Simulation summary

With HSE06 (partly with r2SCAN force constants) + T-matrix and Boltzmann transport, we obtain for the Mo interstitial (Mo_i) in boron nitride (F-43m) (charge q = 0, n_def = 1×10²⁰ cm⁻³) (remark: the same calculation in r2SCAN missed its lab check; from a small supercell, whose images affect the defect strongly) a lattice thermal conductivity at 300 K (with only the defect's force-constant change, as if it had no mass) of 213 W/(m K).

Calculations on Pd on C's site in 4H-SiC (P63mc) (4H polytype, hexagonal (h) C site, neutral, averaged over directions) with PBEsol (partly with r2SCAN force constants) + T-matrix and Boltzmann transport (remark: the same calculation in r2SCAN missed its lab check; rough, as it's largely extrapolated to long waves; from a small supercell, whose images affect the defect strongly) yield a lattice thermal conductivity at 300 K (1e21 defects/cm³) of 39.8 W/(m K).

Calculations on a Fe-for-In substitution (FeIn) in indium gallium zinc oxide (R3m) (ordered host, defect charge +1, spin moment 4 μB per defect, carrier scattering of phonons omitted, direction-averaged) with HSE06 (partly with r2SCAN force constants) + T-matrix and Boltzmann transport (remark: the same calculation in r2SCAN missed its lab check on dopants that give free carriers; the defect's scattering is probably a little low; leaves out scattering by the defect's spin or reorientation; the change in the bonds probably reaches beyond the atoms calculated; the real, disordered material conducts heat much less well) yield a lattice thermal conductivity at 300 K (1e17 defects/cm³) of 24.6 W/(m K), a lattice thermal conductivity at 300 K (1e18 defects/cm³) of 24.6 W/(m K), a lattice thermal conductivity at 300 K (1e19 defects/cm³) of 24.1 W/(m K), a lattice thermal conductivity at 300 K (1e20 defects/cm³) of 21.0 W/(m K) and a lattice thermal conductivity at 300 K (1e21 defects/cm³) of 12.9 W/(m K).

With PBEsol (partly with r2SCAN force constants) + T-matrix and Boltzmann transport, we obtain for the Mg interstitial (Mg_i) in diamond (carbon) (charge state -2, free-carrier scattering neglected, defect concentration 1 × 10²⁰ cm⁻³) (remark: the same calculation in r2SCAN missed its lab check on dopants that give free carriers; from a small supercell, whose images affect the defect strongly) a lattice thermal conductivity at 300 K (with only the defect's force-constant change, as if it had no mass) of 526 W/(m K).

Calculations on a Fe-for-Ga substitution (FeGa) in beta-gallium oxide (C2/m) (octahedral Ga site, charge state +1, 2 unpaired electrons, no free-carrier scattering, 1×10²⁰ cm⁻³, direction-averaged) with HSE06 (partly with r2SCAN force constants) + T-matrix and Boltzmann transport (remark: the same calculation in r2SCAN missed its lab check on dopants that give free carriers; leaves out scattering by the defect's spin or reorientation; the change in the bonds probably reaches beyond the atoms calculated) yield a lattice thermal conductivity at 300 K (with only the defect's mass change) of 16.2 W/(m K).

With PBEsol (partly with r2SCAN force constants) + T-matrix and Boltzmann transport, we obtain for a H-for-Te substitution (HTe) in zincblende zinc telluride (charge state +1, H relaxed off-center, resembling an interstitial–vacancy pair, free-carrier scattering neglected) (remark: the same calculation in r2SCAN missed its lab check on dopants that give free carriers; the defect's scattering is probably a little low) a lattice thermal conductivity at 300 K (1e17 defects/cm³) of 21.5 W/(m K), a lattice thermal conductivity at 300 K (1e18 defects/cm³) of 20.7 W/(m K), a lattice thermal conductivity at 300 K (1e19 defects/cm³) of 15.7 W/(m K), a lattice thermal conductivity at 300 K (1e20 defects/cm³) of 6.98 W/(m K) and a lattice thermal conductivity at 300 K (1e21 defects/cm³) of 2.34 W/(m K).

Calculations on a N-for-Se substitution (NSe) in zincblende zinc selenide (charge state -1, free-carrier scattering neglected, defect concentration 1 × 10²⁰ cm⁻³) with HSE06 (partly with r2SCAN force constants) + T-matrix and Boltzmann transport (remark: the same calculation in r2SCAN missed its lab check on dopants that give free carriers) yield a lattice thermal conductivity at 300 K (with only the defect's mass change) of 16.0 W/(m K).

With r2SCAN + T-matrix and Boltzmann transport, we obtain for Mn on Ge's site in diamond-cubic Ge (Fd-3m) (neutral, 3 unpaired electrons, 1e20 defects/cm³) (remark: this method missed its lab check; leaves out scattering by the defect's spin or reorientation) a lattice thermal conductivity at 300 K (free paths limited by boundaries to 20 nm) of 6.38 W/(m K), a lattice thermal conductivity at 300 K (free paths limited by boundaries to 100 nm) of 11.5 W/(m K) and a lattice thermal conductivity at 300 K (free paths limited by boundaries to 1000 nm) of 17.5 W/(m K).

With r2SCAN + T-matrix and Boltzmann transport, we obtain for interstitial Ta in zinc-blende BP (F-43m) (charge +1, no free-carrier scattering, 1e20 defects/cm³) (remark: this method missed its lab check on dopants that give free carriers) a lattice thermal conductivity at 300 K (with only the defect's force-constant change, as if it had no mass) of 119 W/(m K).

Calculations on Sn on As's site in zinc-blende InAs (F-43m) (charge +1, 2 unpaired electrons, no free-carrier scattering, 1e20 defects/cm³) with r2SCAN + T-matrix and Boltzmann transport (remark: this method missed its lab check on dopants that give free carriers; the defect's scattering is probably a little low; leaves out scattering by the defect's spin or reorientation; rough, as its electronic state depends on the k-points; the host's gap nearly or wholly closes in this functional; sensitive to a small gap between the defect's levels) yield a lattice thermal conductivity at 300 K (with only the defect's force-constant change) of 12.6 W/(m K).

Calculations on a Fe-for-In substitution (FeIn) in bixbyite indium oxide (Ia-3) (site In (S6), q = +1, 4 unpaired electrons, free-carrier scattering off, N_def = 1×10²⁰/cm³) with r2SCAN + T-matrix and Boltzmann transport (remark: this method missed its lab check on dopants that give free carriers; the defect's scattering is probably a little low; leaves out scattering by the defect's spin or reorientation; the change in the bonds probably reaches beyond the atoms calculated) yield a lattice thermal conductivity at 300 K (free paths limited by boundaries to 20 nm) of 3.49 W/(m K), a lattice thermal conductivity at 300 K (free paths limited by boundaries to 100 nm) of 5.73 W/(m K) and a lattice thermal conductivity at 300 K (free paths limited by boundaries to 1000 nm) of 9.61 W/(m K).

Calculations on the As interstitial (As_i) in wurtzite aluminum nitride (P6_3mc) (neutral defect, S = 1/2, directionally averaged) with PBEsol (partly with r2SCAN force constants) + T-matrix and Boltzmann transport (remark: the same calculation in r2SCAN missed its lab check; leaves out scattering by the defect's spin or reorientation) yield a lattice thermal conductivity at 300 K (1e17 defects/cm³) of 310 W/(m K), a lattice thermal conductivity at 300 K (1e18 defects/cm³) of 291 W/(m K), a lattice thermal conductivity at 300 K (1e19 defects/cm³) of 214 W/(m K) and a lattice thermal conductivity at 300 K (1e20 defects/cm³) of 88.5 W/(m K).

Calculations on a W-for-Ga substitution (WGa) in ZB gallium arsenide (charge-neutral, 1 unpaired spin) with HSE06 (partly with r2SCAN force constants) + T-matrix and Boltzmann transport (remark: the same calculation in r2SCAN missed its lab check; leaves out scattering by the defect's spin or reorientation; from a small supercell, whose images affect the defect strongly; the force constants are rough) yield a lattice thermal conductivity at 300 K (1e17 defects/cm³) of 46.1 W/(m K), a lattice thermal conductivity at 300 K (1e18 defects/cm³) of 45.8 W/(m K), a lattice thermal conductivity at 300 K (1e19 defects/cm³) of 42.4 W/(m K), a lattice thermal conductivity at 300 K (1e20 defects/cm³) of 28.1 W/(m K) and a lattice thermal conductivity at 300 K (1e21 defects/cm³) of 11.0 W/(m K).

With r2SCAN + T-matrix and Boltzmann transport, we obtain for an Al-for-Si substitution (AlSi) in β-silicon nitride (P6_3/m) (charge state 0, 1 unpaired electron, defect density 1e20 cm⁻³, isotropic average) (remark: this method missed its lab check; leaves out scattering by the defect's spin or reorientation; this method makes the pure crystal's conductivity far too high; sensitive to a small gap between the defect's levels) a lattice thermal conductivity at 300 K (free paths limited by boundaries to 20 nm) of 19.6 W/(m K), a lattice thermal conductivity at 300 K (free paths limited by boundaries to 100 nm) of 42.0 W/(m K) and a lattice thermal conductivity at 300 K (free paths limited by boundaries to 1000 nm) of 81.0 W/(m K).

Calculations on a vanadium-for-Zn substitution in B4 zinc oxide (1 × 10^20 defects per cm^3, each with charge +1 and 2 unpaired electrons, no phonon scattering by free carriers) with HSE06 (partly with r2SCAN force constants) + T-matrix and Boltzmann transport (remark: the same calculation in r2SCAN missed its lab check on dopants that give free carriers; the defect's scattering is probably a little low; leaves out scattering by the defect's spin or reorientation) yield a lattice thermal conductivity at 300 K (perpendicular to c) of 49.5 W/(m K) and a lattice thermal conductivity at 300 K (along c) of 49.8 W/(m K).

Calculations on a Ta-for-Al substitution (TaAl) in alpha-alumina (R-3c) (charge q = 0, 2S = 2, direction-averaged) with PBEsol (partly with r2SCAN force constants) + T-matrix and Boltzmann transport (remark: the same calculation in r2SCAN missed its lab check; leaves out scattering by the defect's spin or reorientation; may not be converged in the phonon mesh; sensitive to a small gap between the defect's levels) yield a lattice thermal conductivity at 300 K (1e17 defects/cm³) of 36.4 W/(m K), a lattice thermal conductivity at 300 K (1e18 defects/cm³) of 36.0 W/(m K), a lattice thermal conductivity at 300 K (1e19 defects/cm³) of 33.1 W/(m K), a lattice thermal conductivity at 300 K (1e20 defects/cm³) of 22.9 W/(m K) and a lattice thermal conductivity at 300 K (1e21 defects/cm³) of 9.43 W/(m K).

Calculations on Mn on Hf's site in monoclinic HfO2 (P21/c) (charge -2, 5 unpaired electrons, no free-carrier scattering, 1e20 defects/cm³, averaged over directions) with r2SCAN + T-matrix and Boltzmann transport (remark: this method missed its lab check on dopants that give free carriers; leaves out scattering by the defect's spin or reorientation; the host's anharmonic force constants fit less well than usual) yield a lattice thermal conductivity at 300 K (with only the defect's mass change) of 12.4 W/(m K).

Calculations on a Pt-for-Ga substitution (PtGa) in wurtzite gallium nitride (P6_3mc) (1 × 10^20 defects per cm^3, each with charge -1 and 2 unpaired electrons, no scattering by free carriers, mean over crystal directions) with HSE06 (partly with r2SCAN force constants) + T-matrix and Boltzmann transport (remark: the same calculation in r2SCAN missed its lab check on dopants that give free carriers; the defect's scattering is probably a little low; leaves out scattering by the defect's spin or reorientation) yield a lattice thermal conductivity at 300 K (free paths limited by boundaries to 20 nm) of 15.6 W/(m K), a lattice thermal conductivity at 300 K (free paths limited by boundaries to 100 nm) of 30.6 W/(m K) and a lattice thermal conductivity at 300 K (free paths limited by boundaries to 1000 nm) of 44.6 W/(m K).

With PBEsol (partly with r2SCAN force constants) + T-matrix and Boltzmann transport, we obtain for an Ir-for-Ge substitution (IrGe) in zincblende GeSi (F-43m) (modeled as ordered, uncharged defects at 1E20/cm³, 1 unpaired e⁻ each) (remark: the same calculation in r2SCAN missed its lab check; leaves out scattering by the defect's spin or reorientation; from a small supercell, whose images affect the defect strongly; the real, disordered material conducts heat much less well) a lattice thermal conductivity at 300 K (with only the defect's mass change) of 45.1 W/(m K) and a lattice thermal conductivity at 300 K (with only the defect's force-constant change) of 38.9 W/(m K).

With r2SCAN + T-matrix and Boltzmann transport, we obtain for an As-for-O substitution (AsO) in rutile tin dioxide (defect charge +5, off-center As resembling an interstitial next to a vacancy, scattering by free carriers excluded, 1e20 defects per cm³, mean over crystal directions) (remark: this method missed its lab check on dopants that give free carriers; its structure depends on the supercell's size) a lattice thermal conductivity at 300 K (with only the defect's mass change) of 42.4 W/(m K).

With r2SCAN + T-matrix and Boltzmann transport, we obtain for W on Al's site in AlSb (F-43m) (charge +1, 2 unpaired electrons, no free-carrier scattering, 1e20 defects/cm³) (remark: this method missed its lab check on dopants that give free carriers; leaves out scattering by the defect's spin or reorientation) a lattice thermal conductivity at 300 K (with only the defect's mass change) of 26.2 W/(m K).

With HSE06 (partly with r2SCAN force constants) + T-matrix and Boltzmann transport, we obtain for a substitutional Se dopant (SeSi) in diamond cubic silicon (Fd-3m) (charge-neutral) (remark: the same calculation in r2SCAN missed its lab check; rough, as it's largely extrapolated to long waves; rough, as its electronic state depends on the k-points; the force constants are rough) a lattice thermal conductivity at 300 K (1e21 defects/cm³) of 24.1 W/(m K).

Calculations on C on In's site in wurtzite InN (P63mc) (charge +1, C relaxed off the site, no free-carrier scattering, 1e20 defects/cm³) with r2SCAN + T-matrix and Boltzmann transport (remark: this method missed its lab check on dopants that give free carriers; the defect's scattering is probably a little low) yield a lattice thermal conductivity at 300 K (perpendicular to c) of 23.5 W/(m K) and a lattice thermal conductivity at 300 K (along c) of 29.5 W/(m K).

With r2SCAN + T-matrix and Boltzmann transport, we obtain for the Au interstitial (Au_i) in zincblende indium phosphide (F-43m) (q = +1, no scattering by free electrons or holes) (remark: this method missed its lab check on dopants that give free carriers; the defect's scattering is probably a little low) a lattice thermal conductivity at 300 K (1e17 defects/cm³) of 63.3 W/(m K), a lattice thermal conductivity at 300 K (1e18 defects/cm³) of 57.2 W/(m K), a lattice thermal conductivity at 300 K (1e19 defects/cm³) of 36.9 W/(m K) and a lattice thermal conductivity at 300 K (1e20 defects/cm³) of 15.5 W/(m K).